First-principles data

At the PBEsol level, triclinic AsCa4K4P3 (P-1, No. 2) shows a volume of 31.0 Å³/atom.
At the GFN1-xTB (tight binding) level, trigonal Pt3Se8Sn (P-3m1, No. 164) (remark: doubtful: it relaxed to a cell whose proportions differ from the given one's by over 8%) shows a volume of 19.0 Å³/atom.
According to PBEsol, CrIr2 (Cmcm) has a volume of 13.1 Å³/atom.
According to PBEsol, cubic Ge2O6PbSr (Fm-3m, No. 225) has a volume of 11.2 Å³/atom.
At the PBEsol level, tetragonal ordered Mg0.5Hg0.5Se (P-4m2, No. 115) shows a volume of 27.5 Å³/atom.
According to PBEsol, cubic AlCr (Pm-3m, No. 221) has a volume of 13.7 Å³/atom.
At the PET-OMAD-S (machine-learned potential) level, tetragonal Hg4SSe2Te (P-4m2, No. 115) shows a volume of 29.3 Å³/atom.
At the r2SCAN level, monoclinic Pt5Rh2 (C2/m, No. 12) (uniaxial strain ∥ [100]: +1%) shows a volume of 14.9 Å³/atom.